Computed values

HSE06 hybrid DFT predicts that SrRuTeO6 (P312, trigonal) (remark: without LO-TO splitting) has a highest zone-center phonon of 694 cm-1.
r2SCAN meta-GGA gives NbTaSi (I4/mmm, tetragonal) a volume of 16.7 Å³/atom.
PET-OMat-S (machine-learned potential) predicts that MgSc3Fe2 (P4/mmm, tetragonal) has a highest zone-centre vibration of the computed cell of 287.9 cm⁻¹.
DFT (PBEsol) predicts that MgLa3N (Pm-3m, cubic) has a formation energy of -0.64 eV/atom.
r2SCAN meta-GGA predicts that ordered Ga0.2Al0.8N (I4/m, tetragonal) (under uniaxial strain of +1.5% in the [001] direction) has a mean transverse strain of -0.422 %.
WC predicts that K2RbSc3Se6 (Cm, monoclinic) (remark: doubtful: it includes the strain energy of another functional's geometry) has a formation energy of -1.74 eV/atom.
PET-OMat-S (machine-learned potential) predicts that MgSn4Se5 (R-3m, rhombohedral) (+1% (0001) biaxial strain, out-of-plane dimension fixed) has an energy relative to the unstrained cell of 1.682 meV/atom and a mean in-plane stress, positive in tension of 0.992 GPa.
r2SCAN meta-GGA gives wurtzite ZnS (P63mc, hexagonal) ((10-10) biaxial strain, ε = -1%) an energy relative to the unstrained cell of 1.841 meV/atom and a mean in-plane stress, positive in tension of -1.443 GPa.
HSE06 hybrid DFT predicts that L12 FePd3 (Pm-3m, cubic) has a magnetic moment of 1.14 μB/atom. In the lab, FePd3 (Pm-3m) shows a saturation moment per atom of 1.1 μB (Cu3Au type, atomically ordered, low temperature).
LDA+SOC predicts that ordered Ba0.25Sr0.75O (Pm-3m, cubic) (+2% (001) biaxial strain, out-of-plane dimension fixed) has a lowest optical phonon at the zone centre (negative if imaginary) of 40.66 cm⁻¹.
DFT (PBEsol) gives Rb2CuBi (Cmcm) a shear modulus (Hill average) of 6.11 GPa, a Young's modulus (Hill average) of 16.18 GPa, a Poisson's ratio (Hill average) of 0.323, a longitudinal speed of sound in a polycrystal of 2.158 km/s and a transverse speed of sound in a polycrystal of 1.104 km/s.
vdW-DF3-opt2 gives TiNi2 (Cmcm, orthorhombic) (under uniaxial strain of -1% in the [010] direction) (remark: doubtful: the average over energy may be far from the value at the Fermi level itself, and can even change the other way) a density of states within about 0.2 eV of the Fermi level of 0.892 states/eV per atom.
rMGGAC gives SrCu4Ag (F-43m, cubic) a calculated band gap of 0.00 eV.
rVV10 predicts that Sn3S2Se4 (P3m1, trigonal) has a volume of 25.9 Å³/atom.
MGGAC predicts that GaSeH (P1, triclinic) has a calculated band gap of 2.68 eV.
HSE06+D3(BJ) predicts that GaSe (Fm-3m) has a density of states within about 0.2 eV of the Fermi level of 0.370 states/eV per atom and a mean Fermi velocity of 10.74 10⁵ m/s.